Computed values

Compound & Space group & Functional & Result \\
\hline
Ag1 In2 Sb1 Te2 & I-4m2 & r²SCAN+rVV10 & in-plane (ab) electron effective mass 0.032 m₀; effective electron mass in the c direction 0.044 m₀ \\
Mo2 O8 Pa1 Zn1 & I-4 & r²SCAN+U & in-plane (ab) electron effective mass 4.4 m₀; effective electron mass in the c direction 8.3 m₀ \\
Mn1 S2 Zn1 & R3m & r2SCAN & in-plane (ab) electron effective mass 3.6 m₀; effective electron mass in the c direction 1.2 m₀ \\
H4 I3 N1 Pb1 & Pnma & r²SCAN+rVV10 & effective electron mass in the b direction 0.22 m₀; electron effective mass along [100] 0.75 m₀; effective electron mass in the c direction 15 m₀ \\
F4 Hg1 K2 & Fdd2 & r2SCAN & electron effective mass along [100] 0.64 m₀; effective electron mass in the b direction 0.68 m₀; effective electron mass in the c direction 0.79 m₀ \\
O9 P3 Sc1 & Cc & r2SCAN & effective electron mass in the c direction 4.4 m₀; effective electron mass in the b direction 12 m₀; me* (⊥ bc) 14 m₀ \\
Mg1 Ni1 O6 Ti2 & R3 & r²SCAN+U & in-plane (ab) electron effective mass 6.9 m₀; effective electron mass in the c direction 24 m₀ \\
Al1 Fe1 O3 & Pnma & r²SCAN+U & effective electron mass in the b direction 3.4 m₀; effective electron mass in the c direction 35 m₀ \\
C16H14MnN3O4 & P-1 & r²SCAN+rVV10 & electron m* at 2° relative to the a axis 5.8 m₀; electron effective mass me* (6° off the b-axis) 16 m₀ \\
Nb1 O5 Pa1 & P2221 & r2SCAN & effective electron mass in the c direction 0.75 m₀; effective electron mass in the b direction 0.81 m₀ \\
LaMgB3O7 & Cmme & r2SCAN & effective electron mass in the c direction 1.2 m₀; effective electron mass in the b direction 9.4 m₀; electron effective mass along [100] 19 m₀ \\
O5 Pa2 & C2/c & r2SCAN & effective electron mass in the b direction 2.0 m₀; effective electron mass in the c direction 2.0 m₀ \\
C11H10MoNO4Pt & P-1 & r²SCAN+rVV10 & electron m* at 18° relative to the c axis 13 m₀; me* at 13° from the (010) plane normal 40 m₀ \\
C14H8CuF4N4O4 & P-1 & r²SCAN+rVV10 & electron effective mass along an axis tilted 2 degrees from [110] 6.6 m₀ \\
C12H19NO2 & Cc & r²SCAN+rVV10 & electron m* at 5° relative to the c axis 2.9 m₀; effective electron mass in the b direction 8.9 m₀; mn* at 5° to the bc-plane normal 22 m₀ \\
Br2 Cd1 I2 In2 & C2/m & r²SCAN+rVV10 & effective electron mass in the b direction 0.41 m₀; electron m* at 14° relative to the a axis 0.57 m₀; electron m* at 14° relative to the a–b plane normal 1.0 m₀ \\
Hf1 Na2 O8 P2 & P-3 & r2SCAN & in-plane (ab) electron effective mass 2.5 m₀; effective electron mass in the c direction 3.3 m₀ \\
Mo4 O11 Y4 & Pbam & r²SCAN+U & effective electron mass in the c direction 1.5 m₀ \\
Ca2MnAs2 & Cmc21 & r2SCAN & electron effective mass along [100] 0.29 m₀; effective electron mass in the b direction 1.1 m₀; effective electron mass in the c direction 1.1 m₀ \\
Cl6 Cs2 Ti1 Tl1 & P-1 & r²SCAN+U+rVV10 & electron m* at 3° relative to the a axis 2.7 m₀; [1−1−1]-direction electron mass 7.2 m₀; electron effective mass along an axis tilted 2 degrees from [01−1] 24 m₀ \\
Cu1 F7 Os1 & Imma & r2SCAN & effective electron mass in the b direction 4.7 m₀; electron effective mass along [100] 8.1 m₀; effective electron mass in the c direction 12 m₀ \\
C2 Cl6 S7 & P-1 & r²SCAN+rVV10 & electron effective mass along an axis tilted 17 degrees from [1−10] 1.6 m₀; electron effective mass along an axis tilted 18 degrees from [110] 4.6 m₀; electron effective mass perpendicular to the ab plane 29 m₀ \\
Ca3 I8 V1 & R-3m & r²SCAN+U+rVV10 & in-plane (ab) electron effective mass 2.2 m₀; effective electron mass in the c direction 2.6 m₀ \\
K1 Se4 Ta1 Tl2 & I-42m & r²SCAN+rVV10 & in-plane (ab) electron effective mass 1.4 m₀; effective electron mass in the c direction 1.4 m₀ \\